DFT results

crystal	space group	case	method	remark	result
antifluorite Li2O	-	biaxially strained by +3.6% in the (110) plane, cell otherwise fixed	WC	-	lowest optical phonon frequency at Γ (imaginary shown as negative) 354.4 cm^-1
HfWTi2O8	Cmmm, #65	-3% uniaxial deformation along [100]	rSCAN	doubtful: the run may have ended in a false, metastable or unconverged electronic or spin state	near-Fermi-level density of states (DOS, window half-width ≈ 0.4 eV) 0.463 states/eV per atom; spin polarization P close to the Fermi level 28.08 %; largest on-site spin moment 0.304 μ_B